Calculated properties

## ordered MoS1.5Te0.5, free-standing 2D crystal, -1.5% biaxial strain in its plane
HSE06@PBE results
ionization energy: 5.4 eV

## In3GaSe3S, free-standing 2D crystal, +0.75% biaxial strain in its plane
MS2 results
ionization energy: 6.1 eV

## tungsten telluride (WTe2), free-standing 2D crystal
SCAN results
ionization energy: 4.8 eV

## stannous oxide (SnO), free-standing 2D crystal
TPSS results
ionization energy: 5.1 eV